DFT results

Calculations on an In atom (with a share of the trapped electrons; neighbours O at 2.11, 2.17, 2.28, 2.28 and 2.46 Å; nearest metal Ga at 2.81 Å; 2.15 Å from the defect) at an O vacancy (charge 0; the missing O was bonded to 1 In and 3 Ga; nearest metals Ga at 1.3 Å, In at 2.2 Å, Ga at 2.4 Å, Ga at 3.0 Å and In at 3.5 Å) in amorphous indium gallium oxide with an atomic In:Ga ratio of 1:5 with LAK on r²SCAN geometries (remark: such values missed their lab check, which had only other elements; a learned potential made the glass) yield a ¹¹⁵In quadrupole coupling C_Q (eQV_zz/h) of 256 MHz and an asymmetry parameter of the nuclear quadrupole interaction of 0.55.

Calculations on Si-doped wurtzite ZnO with Si on 2.08% of cation sites and charge-compensating vacancies on 2.08% of cation sites (0 GPa, Zn46SiO48 quasirandom supercell, single configuration, one polar domain) with HSE06 (remark: the same calculation in r2SCAN+rVV10 missed its lab check) yield a piezo coefficient d33 of 10.2 pm/V, a piezo coefficient d31 of -5.0 pm/V, a piezo coefficient d15 of -10.0 pm/V and an effective d33,f of a film clamped by its substrate, along c of 5.54 pm/V.

With r²SCAN+rVV10//rev-vdW-DF2, we obtain for the reaction Ir(EtCp)(cod)* → Ir(EtCp)* + cod* on Ir(111) precovered with 5.0 O per nm² (1.61 nm² cell, cod: 1,5-cyclooctadiene) (remark: the same calculation in rev-vdW-DF2 missed its lab check on clean surfaces' barriers; the barrier may be too high, as the path starts above the reactants' lowest state; any barrier to entering the layer is left out; DFT didn't follow the whole path) a saddle-point energy with respect to the gaseous reactant of -0.21 eV.

Calculations on the gas-phase dissociative electron attachment e⁻ + Ga(SiCl3)Cl2 → Ga(SiCl3)Cl + Cl⁻ with ωB97M-V//ωB97X-D3(BJ) (remark: not checked against measurements) yield a thermodynamic threshold energy at 0 K of 0.60 eV.

With ωB97M-V//r²SCAN+rVV10 with a CCSD(T) cluster correction, we obtain for the reaction O-H* + SiMe3Cl → O-SiMe2Cl* + CH4 (first ligand exchange) on alpha-cristobalite SiO2 (101) surface, single silanol coverage 4.9 /nm² (1.63 nm² surface cell) (remark: r2SCAN+rVV10 missed its lab check on barriers; a lower path may exist; other bonds change too) an activation energy with respect to the adsorbed reactant of 2.07 eV, a relative energy of the transition state (zero = separated reactants) of 1.52 eV, a reverse barrier height with respect to the products in their adsorbed state of 3.20 eV and a maximum uphill energy along the full pathway through desorption, from any state to any later one of 2.07 eV.

With r²SCAN+rVV10, we obtain for acetylacetone (enol) adsorbed on bare RuO2(110) (coverage 0.85 per nm², reacted: split into C5H7O2 (on Ru) and H (on O), 1 O-H bond opened) (remark: this method missed its lab check; the slab's magnetism is unchecked; the slab's magnetism is probably much exaggerated; other products may be lower) a ΔE_ads, reactive, from the gas phase (exothermic < 0) of -2.81 eV.

With B2GP-PLYP-D3(BJ)//ωB97X-D3(BJ), we obtain for the gas-phase dissociative electron attachment e⁻ + SiH(OEt)3 → SiH(OEt)2 + OEt⁻ (remark: not checked against measurements) a thermodynamic threshold energy at 0 K of 3.59 eV.

With r2SCAN, we obtain for the polar Pca2₁ phase of Hf0.5Zr0.5O2 with 3.12 cat.% Ca and compensating vacancies on 1.56% of O sites (Zr16Hf15CaO63 SQS (one configuration), (111) film strained biaxially by 0%, collective polarization reversal, o-t-o path) (remark: the same calculation in r2SCAN+rVV10 missed its lab check; real films switch at far lower fields) a theoretical intrinsic coercivity from the steepest slope of the polarization-reversal path, forward of 9.9 MV/cm and a backward intrinsic coercive field (maximum-slope estimate from the switching path) of 9.2 MV/cm.

Calculations on one impact of a neutral 36 eV Ar atom on (0001) graphite surface (normal incidence, impact parameters 0.08 and 1.36 Å to two top-layer C atoms, slab at 0 K, depth measured from the topmost host atom, positive inward) with r²SCAN molecular dynamics (remark: one trajectory, not a mean) yield an Ek(slab) after 65.7 fs of 14.18 eV, an Ek(slab) after 78.4 fs of 12.01 eV, an Ek(slab) after 88 fs of 12.90 eV, an Ek(slab) after 97.8 fs of 9.62 eV and an Ek(slab) after 139.9 fs of 10.52 eV.

With r2SCAN, we obtain for the (H(i)–B(Ga)) defect complex in zinc-blende GaAs (charge state -1) a 3-atom average of the As net atomic charge (Bader) at 2.1 Å from the defect center of -0.54 e, a 3-atom average of the Ga net atomic charge (Bader) at 3.2 Å from the defect center of 0.67 e, an As Bader charge (one atom, 3.4 Å from the defect center) of -0.58 e, a 3-atom average of the As net atomic charge (Bader) at 3.8 Å from the defect center of -0.67 e, a 4-atom average of the Ga net atomic charge (Bader) at 4.1 Å from the defect center of 0.67 e and a 3-atom average of the Ga net atomic charge (Bader) at 4.9 Å from the defect center of 0.64 e.

With r²SCAN+rVV10, we obtain for the polar Pca2₁ phase of HfO2 with 6.25 cat.% Y and compensating vacancies on 1.56% of O sites ((001) film with εxx = εyy = +2% in the film plane, one quasirandom Hf30Y2O63 supercell, monodomain, index 1 for the long axis, index 3 for the polarization direction relative to fluorite) (remark: not checked against measurements) a piezoelectric modulus d33,f of a laterally clamped film along the surface normal of -5.54 pm/V.

Calculations on one fluorine atom incorporated on the cobalt sublattice of CoSi2 at 1.9 Å below the Co/Si-terminated (110) face (F displaced from the lattice site after relaxation) with r²SCAN+rVV10 on rescaled rev-vdW-DF2 geometries (remark: the same calculation in rev-vdW-DF2 missed its lab check on pure metals; metastable, as the impurity lies over 1 eV lower away from the site) yield a substitution energy with F referenced to HF(g) − ½ H2(g) and Co to ferromagnetic bulk Co of 2.46 eV and a seg. energy (ref. like site at depth 3.8 Å, negative favors this site) of 0.12 eV.